Calculated properties

At the r2SCAN level, Co3C2 (P-3m1) shows a net magnetization of 1.07 μ_B/atom.
At the r2SCAN level, IrCu2Ag (P-3m1) (no spin) shows a ρ of 12.88 g/cm3, a cohesive energy (E_coh) of 4.37 eV atom⁻¹ and an electronic density of states at the Fermi level N(EF) of 0.429 per eV per atom.
At the r2SCAN level, LaRhGa4Ge2 (P4/mmm) shows a shear modulus μ of 31 GPa and an E-modulus of 83 GPa.
Measurements on Bi2Se3 (R-3m) find a formation enthalpy of -140.2 kJ/mol. According to r²SCAN+rVV10, monoclinic Bi2Se3 (P21/m) has an E_f of -0.43 eV atom⁻¹.
According to r²SCAN+rVV10, tetragonal SnCr2 (P4/nmm) has an E_f of 0.16 eV atom⁻¹.
According to HSE06, tetragonal VSr4O6 (I4/mmm) has a ρ of 5.11 g/cm3 and an energy relative to the most stable decomposition products of 15 meV atom⁻¹.
According to r²SCAN+U, Ti2TcO6 (P42/mnm) has a volume of 10.7 Å3/atom.
At the r2SCAN level, triclinic GeNbO4 (P-1) shows a ρ of 4.11 g/cm3, an energy relative to the most stable decomposition products of 34 meV atom⁻¹ and a cohesive energy (E_coh) of 5.95 eV atom⁻¹.